Calculated properties

| Formula | Space group | System | experimental value | Functional | Remark | Result |
|---|---|---|---|---|---|---|
| La3Rh4Ga4 | Immm | - | - | DFT-r2SCAN | - | average DOS within approximately ±0.4 eV of the Fermi level 0.633 states/eV per atom |
| Tl$_2$Ni$_3$Se$_4$ | Fmmm | [010]–[100] shear strain: +3.6% | - | HSE12 | - | calculated energy band gap 1.3 eV |
| In$_3$Ga$_2$P$_2$As$_3$ | R3m | - | - | DFT-r2SCAN | - | ΔH$_f$ -0.4 eV per atom |
| La$_3$Ag$_2$NiSn$_3$ | P$\bar{6}$2m | - | - | MACE-MPA-0 (machine-learned potential) | - | V/N 25 A^3/atom |
| C3H5AuClN | P21/m | - | - | HSE06+D3 | - | calculated minimum vertical band gap 5.041 eV |
| Sc$_2$FeTl$_4$Sn$_2$ | I4/mmm | - | - | PBEsol+SOC | - | average DOS within approximately ±0.2 eV of the Fermi level 0.729 states/eV per atom; maximum spin magnetic moment on a single atom 1.388 μB; largest orbital moment magnitude on any atom 0.143 μB |
| Y$_2$CoFeCSi$_2$ | Cm | - | - | PET-OMat-S (machine-learned potential) | - | incompressibility 127 GPa |
| LiTaIrAl | F$\bar{4}$3m | - | - | DFT-PBEsol | - | minimum optical phonon frequency ω$_{min}$ at the Γ point (imaginary modes negative) 171.9 cm-1; average electronic part of the relative permittivity 20.91; direction-averaged n(0) 4.573; signed birefringence (n$_ε$ − n$_ω$) 0.000 |
| chalcopyrite MgSiAs$_2$ | - | -3% equibiaxial strain in (100) | - | DFT (LDA) | - | strain energy 12.31 meV atom⁻¹; avg. in-plane stress (+ = tension) -2.921 GPa |
| SnGe$_2$STe$_2$ | Imm2 | - | - | DFT-PBEsol | - | ΔH$_f$ -0.2 eV per atom |
| C$_{10}$H$_4$F$_2$O$_2$S | Pnma | under 3 GPa | - | DD-PBE0 | - | calculated minimum vertical band gap 5.786 eV |
| Sr$_3$HfTiO$_7$ | I4mm | +2.25% equibiaxial strain in (110) | - | DFT-r2SCAN | - | V/N 14 A^3/atom |
| Pt$_2$PbGa$_2$ | P6$_3$/mmc | - | - | MACE-MPA-0 (machine-learned potential) | - | V/N 20 A^3/atom |
| Y$_6$Ru$_4$ZnCd | P4/mmm | -0.75% [001] uniaxial strain | - | DFT-r2SCAN | - | strain averaged over the two transverse directions 0.199 % |
| monoclinic WO3 | P21/c | +3% shear strain between [010] and [001] | unstrained WO3 (P21/c): electron mass = 0.9 m_e (298 K, approximate value) | DFT-r2SCAN | - | effective mass of electrons 0.47 m_e |
| LaAu2InO4 | C2/m | - | - | DFT-PBEsol | doubtful | hole conductivity effective mass (directional harmonic mean) 2.702 m_e |